First-principles data

The reaction Al* + 3 F* + 2 HBr(g) → Al vacancy + AlFBr2(g) + 2 HF(g) at a top Al atom (originally bonded to 3 O and 3 F) on fluorinated α-Al2O3(0001), with 15.3 F per nm² (1.37 nm² cell) was studied in rev-vdW-DF2//r2SCAN+rVV10 (remark: r2SCAN+rVV10 missed its lab check on which materials etch), where its net reaction energy per atom removed equals 4.50 eV.

The reaction Al* + 3 F* + 2 SiH4(g) → AlH2F(g) + 2 SiH3F(g) at the added Al atom (originally bonded to 5 F) on α-AlF3(01-12) with one added AlF3 unit (1.92 nm² cell) was studied in HSE06-D3(BJ)//r2SCAN+rVV10 (remark: r2SCAN+rVV10 missed its lab check on which materials etch), where its net reaction energy per atom removed equals 4.30 eV.